lanthanum iron manganese silicide LaFeMnSi2 (space group I-4m2) / DFT (r2SCAN) (remark: doubtful) / formation energy from the elements: -0.54 eV atom⁻¹
CrAg5 intermetallic (space group Cmmm) / AM05 (remark: doubtful: it includes the strain energy of another functional's geometry) / formation energy from the elements: 0.22 eV atom⁻¹
Ta2AsP (space group Imm2) / DFT (PBEsol) / formation energy from the elements: -0.81 eV atom⁻¹
yttrium scandium nitride YSc5N6 (space group P-3m1) / PET-MAD-S 1.6 (machine-learned potential) / formation energy from the elements: -2.16 eV atom⁻¹
YNiAl intermetallic (space group P-62m) / hybrid DFT (HSE06) (remark: doubtful: it includes the strain energy of another functional's geometry) / formation energy from the elements: -0.64 eV atom⁻¹
praseodymium nickel silicide PrNiSi2 (space group Amm2) / MACE-MPA-0 (machine-learned potential) / formation energy from the elements: -0.46 eV atom⁻¹
Pb2GeSe2Te (space group P3m1) / hybrid DFT (HSE06) / formation energy from the elements: -0.40 eV atom⁻¹
Ti4BN3 (space group R-3m) / DFT (PBEsol) / formation energy from the elements: -1.56 eV atom⁻¹